Simulation summary

crystal  system  theory  remark  segregation energy from a substitutional site in bulk Mo (negative if bound) [eV]
Sc solute at the bcc Mo Σ5 (001) twist grain boundary  solute on the most highly compressed Mo site, 0.99 nm² of boundary per solute atom  r2SCAN  this method missed its lab check  0.34